Computed values

AlIn4P3Sb2 (R3m, no. 160), (010) facet, d_slab = 8.6 Å by PBEsol -> electron affinity 3.99 eV
β-NOTa (P21/c, no. 14), (010) facet, d_slab = 10.1 Å by PW91 -> computed band gap 0.67 eV; vs measured: bulk NOTa (P21/c): band gap 2.5 eV
CsCl-type cesium auride (Pm-3m, no. 221), (110) facet, d_slab = 15.5 Å by PBEsol -> electron affinity 2.61 eV; vs measured: CsAu (Pm-3m): electron affinity 1.4 eV
Al4As2PSb (Cm, no. 8), (010) facet, d_slab = 8.1 Å by HSE06 -> computed smallest direct gap 1.956 eV
ordered ZnTe0.75Se0.25 (P-43m, no. 215) by PBE+U (remark: doubtful) -> static dielectric constant 11.7
digold trioxide (Fdd2, no. 43), (010) facet, d_slab = 12.8 Å by PBE -> ionization energy 6.58 eV
zinc-blende Si0.5Ge0.5, (110) facet, hydrogen-terminated film, 6.0 Å thick by LDA -> ionization energy 4.52 eV
ordered Ga0.25In0.75As (R3m, no. 160), tin replacing arsenic (site 3 of 4), 1 out of 16 by PBE -> lattice constant a 4.320 Å, lattice constant c 42.44 Å, mean distance from the doped site to its 4 nearest neighbours 2.714 Å, change in volume per atom 1.486 %